Computed values

r2SCAN+rVV10 shifted to the HSE06 gap gives C32H28Br2N8O2 (space group #2) a refractive index at long wavelengths of 1.79, an electronic permittivity of 3.19, a refractive index at 589 nm of 1.85, a birefringence at long wavelengths of 0.314, a birefringence at 589 nm of 0.395 and a Abbe number of 15.
r2SCAN+rVV10 shifted to the HSE06 gap gives Cs3Sr2Br7 (space group I4/mmm) a refractive index at long wavelengths of 1.66, an electronic permittivity of 2.75, a refractive index at 589 nm of 1.69, a birefringence at long wavelengths of 0.007, a birefringence at 589 nm of 0.007 and a Abbe number of 36.
r2SCAN shifted to the HSE06 gap gives AgBiF4 (space group P4/mmm) a refractive index at long wavelengths of 1.75, an electronic permittivity of 3.06, a refractive index at 589 nm of 1.77, a birefringence at long wavelengths of 0.006, a birefringence at 589 nm of 0.005 and a Abbe number of 42.
r2SCAN+U shifted to the HSE06 gap predicts that MgCoO3 (space group #2) has a refractive index at long wavelengths of 2.49, an electronic permittivity of 6.19, a refractive index at 589 nm of 2.71, a birefringence at long wavelengths of 0.271, a birefringence at 589 nm of 0.342 and a Abbe number of 7.6.